* CH<sub>7</sub>CuN<sub>9</sub> [C2/c, monoclinic]: r2SCAN+rVV10 energy above the hull (EAH) 209 meV atom⁻¹, cohesive energy 3.97 eV per atom, ρ 2.16 g/cm^3
* Br<sub>4</sub>F<sub>2</sub>NpRb<sub>2</sub> [C2/m, monoclinic]: r2SCAN+U magnitude of the Np spin magnetic moment with spin-orbit coupling 2.40 Bohr magnetons, total spin mag. moment incl. SO coupling 2.87 μB per formula unit